We ran r2SCAN meta-GGA on Gd2O2Se (P63/mmc) and found that its net magnetic moment is 0.0 μB per atom.
When Fr4RbP4 (francium rubidium phosphide) (Cm) is calculated with r2SCAN+rVV10, the net magnetic moment is 0.0 μB per atom.
We ran r2SCAN meta-GGA on Y3Co2Ni (P4/mmm) and found that its net magnetic moment is 0.2 μB per atom.
When KPbFe2Cl8 (potassium lead iron chloride) (P1) is calculated with r2SCAN+U+rVV10, the net magnetic moment is 0.0 μB per atom.
We ran r2SCAN+U+rVV10 on Cs3Cu2NpBr9 (cesium copper neptunium bromide) (P-3m1) and found that its net magnetic moment is 0.2 μB per atom.
When Fe(SO4)2 (C2/m) is calculated with r2SCAN+U+rVV10, the net magnetic moment is 0.0 μB per atom.
We ran r2SCAN+U+rVV10 on Rb2LiCrCl6 (rubidium lithium chromium chloride) (P-3m1) and found that its net magnetic moment is 0.0 μB per atom.
When V2RuRh9 (P4/mmm) is calculated with r2SCAN meta-GGA, the net magnetic moment is 0.0 μB per atom.